Calculated properties

Within r²SCAN-D4/SMD//B3LYP-D4, the aqueous cleavage of the Si-O bond of Si(OSi(OH)3)F2-OSi(OH)3 (a cluster model of SiO2) by HF2⁻ (3 extra explicit H2O, [etchant] = 1 M, associative pathway) (remark: this method missed its lab check; the change with temperature is unreliable) is found to have a decadic logarithm of the Eyring–Polanyi rate per bond in s⁻¹ at 80 °C with etchant at 1 mol dm⁻³ of 9.1. the gas-phase reaction NiF2 + H2 → NiHF + HF was studied in transition-state theory on CCSD(T)//PBE0-D3(BJ) (remark: not checked against measurements; the saddle lies below the separated products; the program warned about an electronic state; a large T1 diagnostic; oxidative addition wasn't searched), where its log10 of the pseudo-first-order rate constant in s⁻¹ at 100 Pa of co-reactant and 200 °C equals -4.4, its log10 of the pseudo-first-order rate constant in s⁻¹ at 100 Pa of co-reactant and 300 °C equals -2.8 and its log10 of the pseudo-first-order rate constant in s⁻¹ at 100 Pa of co-reactant and 400 °C equals -1.6. Within ωB97M-V without VV10//ωB97X-D3(BJ), gaseous SeH(hmds) (name: (bis(trimethylsilyl)amido)hydridoselenium) is found to have a net dipole moment of 0.61 D. Within HSE, $\mathrm{Ti_{Zn}}$ in zinc-blende ZnSe (ground-state structure at each charge state q) (remark: not checked against measurements) is found to have a Fermi level above E$_V$ at which the stable charge state changes between +1 and 0, for a hydrostatic volume change of -1.5% of 1.371 eV, a Fermi level above E$_V$ at which the stable charge state changes between +1 and 0, for a hydrostatic volume change of +1.5% of 1.377 eV, a thermodynamic transition level +1/0 above the valence band edge for -2% biaxial strain on (001), in the most stable defect orientation of 1.336 eV, a thermodynamic transition level +1/0 above the valence band edge for +2% biaxial strain on (001), in the most stable defect orientation of 1.295 eV, a thermodynamic transition level (+1/0) relative to the valence band maximum, uniaxial stress along [110] giving -1% strain, energetically preferred orientation of 1.335 eV and a thermodynamic transition level (+1/0) relative to the valence band maximum, uniaxial stress along [110] giving +1% strain, energetically preferred orientation of 1.353 eV.